crystal  symmetry  method  remark  highest zone-center phonon [cm⁻¹]
CdNaCsO₂  C2/m  PBEsol  without LO-TO splitting  471